Computed values

pristine W(110) compared with an amorphous Si3N4 surface carrying 4.3 NH2 and 4.3 NH groups per nm², initial uptake of HfCl4 after the inhibitor butyltrihydroxysilane (100 Pa; a full layer wherever it stays), precursor pressure of 10 Pa
functional: transition-state theory on r²SCAN+rVV10 (no better than guessing on published processes)
remark: this method missed its lab check on sticking probabilities; first steps on ideal surfaces, not a film's selectivity; one patch of a glass that a learned potential made; the limits are for a further step that takes 1 s or no time; the slab has a lower form; this approach missed its lab check on selectivity; uptake on Si3N4 is rough; uptake on W(110) is rough
log10 uptake-rate ratio, W(110) over Si3N4, at 150 °C (lower bound): -41.4
log10 uptake-rate ratio, W(110) over Si3N4, at 250 °C (lower bound): -33.7
log10 uptake-rate ratio, W(110) over Si3N4, at 350 °C (lower bound): -28.4
upper limit of log10(R_W(110)/R_Si3N4) for uptake at 150 °C: -23.6
upper limit of log10(R_W(110)/R_Si3N4) for uptake at 250 °C: -19.3
upper limit of log10(R_W(110)/R_Si3N4) for uptake at 350 °C: -16.4